Q: What does GGA-PBE give for C15 ZrZn₂ in Fd3̄m?
A: The formation enthalpy is -0.4 eV per atom.
Experimentally, it has a formation enthalpy of -148 kJ/mol (298 K).

Q: What does PET-MAD-S 1.6 (machine-learned potential) give for Nb₂GaC MAX phase?
A: The formation enthalpy is -0.6 eV per atom.